Calculated properties

Q: What does r2SCAN meta-GGA give for ZrN (zirconium nitride) in Fm-3m, No. 225 ([100] tensile test at a constant confining pressure of 8 GPa, other stresses relaxed, stress and strain measured from the hydrostatically compressed state)?
A: The enthalpy change ΔH at a tensile strain of 1% is 2.0 meV per atom, the enthalpy change ΔH at a tensile strain of 2.5% is 11.9 meV per atom, the enthalpy change ΔH at a tensile strain of 5% is 43.6 meV per atom and the enthalpy change ΔH at a tensile strain of 7.5% is 89.9 meV per atom.

Task: estimate the r2SCAN meta-GGA result for NbAl<sub>3</sub> intermetallic in I4/mmm, No. 139 (D0_22, constant P = 4 GPa, tension ∥ [001], other stress components relaxed, stress and strain relative to the hydrostatically compressed cell).
Answer: enthalpy change ΔH at a tensile strain of 1% 1.4 meV per atom, enthalpy change ΔH at a tensile strain of 2.5% 8.7 meV per atom, enthalpy change ΔH at a tensile strain of 5% 33.5 meV per atom, enthalpy change ΔH at a tensile strain of 7.5% 72.6 meV per atom, enthalpy change ΔH at a tensile strain of 10% 124.0 meV per atom and enthalpy change ΔH at a tensile strain of 12.5% 185.6 meV per atom